{"compound": "a (111) superlattice of perovskite CaTiO3 and CaZrO3", "system": "1 and 1 cation planes in turn, stress-free", "method": "LDA", "remark": "not checked against measurements", "energy with respect to 0.5 CaTiO3 + 0.5 CaZrO3 in their perovskite phases [meV per formula unit]": 65.4}